Within r2SCAN, Zn2ZrGe4O12 in P4/nbm is found to have a D_calc of 5.35 g cm⁻³, an energy relative to competing phases of 11 meV/atom and a cohesion energy of 5.16 eV atom⁻¹.

YSr2SbO6 in C2/m, No. 12 was studied in r2SCAN, where its D_calc equals 5.68 g cm⁻³, its energy relative to competing phases equals 6 meV/atom and its cohesion energy equals 5.67 eV atom⁻¹.

Within r2SCAN+rVV10, GdTeI in Pmmn, No. 59 is found to have a D_calc of 5.86 g cm⁻³, an energy relative to competing phases of 6 meV/atom and a cohesion energy of 4.37 eV atom⁻¹.

Within r2SCAN+rVV10, RbSiHSe in C2/m, No. 12 is found to have a D_calc of 3.37 g cm⁻³, an energy relative to competing phases of 29 meV/atom and a cohesion energy of 3.37 eV atom⁻¹.

Experiment gives BaLi2GeS4 (I-42m) a density of 3.303 g/cm³ (tetragonal, calculated from X-ray cell). Within r2SCAN+rVV10, BaLi2GeS4 in I-42m, No. 121 is found to have a D_calc of 3.28 g cm⁻³, an energy relative to competing phases of -24 meV/atom and a cohesion energy of 4.19 eV atom⁻¹.

Ca2PO4I in P2_1/c, No. 14 was studied in r2SCAN, where its D_calc equals 3.51 g cm⁻³, its energy relative to competing phases equals -5 meV/atom and its cohesion energy equals 5.42 eV atom⁻¹.

Nb2NiCuSe6 in R3m, No. 160 was studied in r2SCAN+rVV10, where its D_calc equals 6.63 g cm⁻³, its energy relative to competing phases equals 65 meV/atom, its cohesion energy equals 4.57 eV atom⁻¹ and its electronic DOS g(EF) equals 0.30 per eV per atom.

Experiment gives CsBr (Pm-3m) a density of 4.44 g/cm³ (CsCl type, 293 K) and a cohesive energy of 143.4 kcal/mol (298 K). Within r2SCAN+rVV10, CsCl-type CsBr is found to have a D_calc of 4.57 g cm⁻³ and a cohesion energy of 3.19 eV atom⁻¹.

Within r2SCAN, Ni2Gd in Fd-3m, No. 227 is found to have a D_calc of 10.00 g cm⁻³, an energy relative to competing phases of -13 meV/atom, a cohesion energy of 4.78 eV atom⁻¹ and an electronic DOS g(EF) of 0.38 per eV per atom.

Within r2SCAN, Ga3Fe6Mn3Ge2 in Amm2, No. 38 is found to have a D_calc of 7.76 g cm⁻³, an energy relative to competing phases of 49 meV/atom, a cohesion energy of 3.96 eV atom⁻¹ and an electronic DOS g(EF) of 0.47 per eV per atom.

Mo6AuS8 in R-3, No. 148 was studied in r2SCAN, where its D_calc equals 6.21 g cm⁻³, its energy relative to competing phases equals 52 meV/atom, its cohesion energy equals 4.79 eV atom⁻¹ and its electronic DOS g(EF) equals 0.56 per eV per atom.

Experiment gives ZnSiO3 (R-3) a density of 5.253 g/cm³ (ilmenite, X-ray density, powder X-ray diffraction). Within r2SCAN, ilmenite-type ZnSiO3 in R-3, No. 148 is found to have a D_calc of 5.24 g cm⁻³, an energy relative to competing phases of 115 meV/atom and a cohesion energy of 5.31 eV atom⁻¹.

Measurements on NbP2 (C2/m) find a density of 5.392 g/cm³ (X-ray). NbP2 in C2/m was studied in r2SCAN, where its D_calc equals 5.33 g cm⁻³, its energy relative to competing phases equals -26 meV/atom and its electronic DOS g(EF) equals 0.04 per eV per atom.

PtRuZr2As2 in P2_1/m, No. 11 was studied in PBEsol, where its D_calc equals 10.56 g cm⁻³ and its electronic DOS g(EF) equals 0.15 per eV per atom.

Al3Os in P6_3/mmc, No. 194 was studied in PBE, where its D_calc equals 7.17 g cm⁻³, its energy relative to competing phases equals 11 meV/atom, its cohesion energy equals 5.11 eV atom⁻¹ and its electronic DOS g(EF) equals 0.26 per eV per atom.

Experiment gives Li2O (Fm-3m) a density of 2013 kg/m³ (298 K) and a cohesive energy of 279.5 kcal/mol, or 4.04 eV per atom (atomization energy per formula unit). antifluorite Li2O was studied in r2SCAN, where its D_calc equals 2.08 g cm⁻³, its energy relative to competing phases equals -734 meV/atom and its cohesion energy equals 3.98 eV atom⁻¹.

AuLa2 in Pnma, No. 62 was studied in r2SCAN, where its D_calc equals 8.59 g cm⁻³, its energy relative to competing phases equals -13 meV/atom, its cohesion energy equals 4.39 eV atom⁻¹ and its electronic DOS g(EF) equals 0.89 per eV per atom.

Mo4LiB4 in P-4m2, No. 115 was studied in r2SCAN+rVV10, where its D_calc equals 7.38 g cm⁻³, its energy relative to competing phases equals 75 meV/atom, its cohesion energy equals 6.05 eV atom⁻¹ and its electronic DOS g(EF) equals 0.33 per eV per atom.

Within r2SCAN, K8OBr6 in Fm-3m, No. 225 is found to have a D_calc of 2.41 g cm⁻³, an energy relative to competing phases of 11 meV/atom and a cohesion energy of 2.99 eV atom⁻¹.

Within PBEsol, RuZrSi in Pnma, No. 62 is found to have a D_calc of 7.72 g cm⁻³ and an electronic DOS g(EF) of 0.44 per eV per atom.

Be2Ni7Ca3 in R-3m, No. 166 was studied in r2SCAN, where its D_calc equals 5.56 g cm⁻³, its energy relative to competing phases equals 39 meV/atom, its cohesion energy equals 4.06 eV atom⁻¹ and its electronic DOS g(EF) equals 0.65 per eV per atom.

Within r2SCAN, La2PO2 in P-1, No. 2 is found to have a D_calc of 5.19 g cm⁻³ and a cohesion energy of 6.33 eV atom⁻¹.

TiZr2HgS6 in P-3m1, No. 164 was studied in r2SCAN, where its D_calc equals 4.43 g cm⁻³, its energy relative to competing phases equals 27 meV/atom and its cohesion energy equals 4.92 eV atom⁻¹.

V2MnO7 in P312, No. 149 was studied in r2SCAN+U, where its D_calc equals 3.14 g cm⁻³.